Simulation summary

Within PET-OMat-S (machine-learned potential), AsCrIr5 (P4/mmm) is found to have a shear modulus (Hill average) of 124.2 GPa, a Young's modulus (Hill average) of 317.4 GPa, an elastic constant C11 of 438.0 GPa, an elastic constant C12 of 186.7 GPa, an elastic constant C13 of 176.7 GPa and an elastic constant C33 of 261.6 GPa.